Calculated properties

Within DFT (PBEsol), the (10-10) surface plane of CoCu (space group P63/mmc, no. 194) (6.4 Å slab) is found to have a mean distance to the nearest neighbour of 2.407 Å, a distance between the film's outermost nuclei of 5.084 Å and a shortest distance between two atoms of 2.320 Å.